First-principles data

1. (0001)-oriented AgSSeY surface (R-3m, rhombohedral), t_film = 10.9 Å: HISS computed minimum vertical band gap 2.987 eV
2. Li2HgSiSe4 (I-42m), (100) surface, 11.4 Å film: HSE computed minimum vertical band gap 2.131 eV
3. Ca3HfZr2N6 (C2/m), (100) surface, 21.1 Å film: HSE computed minimum vertical band gap 1.444 eV
4. BeCd3Te4 (I-42m, tetragonal): HSEsol computed minimum vertical band gap 1.879 eV
5. (010)-oriented AlAs2In2Sb surface (Cm, monoclinic), t_film = 6.5 Å: GGA-PBEsol computed minimum vertical band gap 0.703 eV
6. (10-10)-oriented NO2Tl surface (P3121, trigonal), t_film = 15.9 Å: HSE (remark: doubtful: the cells may differ in a second way, such as a distortion that only some of them made, so their differences needn't come from the stated change) computed minimum vertical band gap 3.299 eV
7. C2Mg (P42/mnm, tetragonal): r²SCAN computed minimum vertical band gap 3.265 eV
8. AlHfNbO6 (P42nm, tetragonal): LDA computed minimum vertical band gap 2.408 eV
9. (11-20)-oriented MgPbS3Sn surface (P3m1, trigonal), t_film = 5.9 Å: HISS computed minimum vertical band gap 0.921 eV
10. CsBaIrH6 (F-43m), (110) surface, 8.8 Å film: r²SCAN computed minimum vertical band gap 2.784 eV
11. ordered Cd0.8Zn0.2S, (010) surface slab, ≈10-Å-thick layer, film plane {110} in the underlying cubic frame, outermost S exchanged for Te: r²SCAN computed minimum vertical band gap 1.181 eV
12. Ga2Ge2O7 (C2/m), (010) surface, 12.8 Å film: r²SCAN computed minimum vertical band gap 3.427 eV
13. (100)-oriented AsBaCaCdP surface (Cmc21, orthorhombic), t_film = 8.7 Å: GGA-PBEsol computed minimum vertical band gap 0.837 eV
14. (001)-oriented BaO4W surface (P21/m, monoclinic), t_film = 21.8 Å: r²SCAN computed minimum vertical band gap 2.928 eV
15. BaCuBiSe3 (P21/m), (010) surface, 4.2 Å film: GGA-PBEsol computed minimum vertical band gap 1.433 eV
16. (010)-oriented ordered Ge0.5Si0.5O2 surface (Cmmm, orthorhombic), t_film = 6.1 Å: LDA computed minimum vertical band gap 2.679 eV